DFT results

Within hybrid DFT (HSE06), Ca replacing La (CaLa) (site 2 of 2) in La5GaTe8 in I-4 (1 in 10) (remark: doubtful: it includes the strain energy of another functional's geometry) is found to have a substitution energy of 1.61 eV.
The (101) face of rubidium hexaiodopalladate in I4/m (12.7 Å film) was studied in hybrid DFT (HSE06), where its surface energy equals 0.05 J/m2.
A neutral vacancy on the Pd sublattice (VPd) (11-fold site) in Pd5AuIn3 in P6_3/mcm (36-atom cell) was studied in DFT (r2SCAN), where its mean outward shift of the defect site's first shell of neighbours equals -0.071 Å and its largest shift of a host atom equals 0.308 Å.
Sc6Ga2O in Fm-3m was studied in DFT (PBEsol), where its calculated band gap equals 0.00 eV.
La replacing vanadium (La_V) (12-fold site) in V5Se4 in I4/m (1 in 15) was studied in r2SCAN+SOC (remark: doubtful: it includes the strain energy of another functional's geometry), where its substitution energy equals 3.65 eV.
Within DFT (PBEsol), a neutral Zn vacancy in ZnGa2O4 in Imma (28-atom cell) is found to have a net spin moment of the cell of 2 μB and a largest spin moment on one atom of 0.212 μB.
Within hybrid DFT (HSE06), the (11-20) surface of CsCrTe2 in R-3m (8.3 Å film) (remark: doubtful: it includes the strain energy of another functional's geometry) is found to have a surface energy of 0.29 J/m2.
A thin (110)-oriented layer of Sr4Ca3 (about 10 Å thick ({110} on the underlying cubic axes)) was studied in vdW-DF-cx, where its density of states within about 0.2 eV of the Fermi level equals 0.830 states/eV per atom.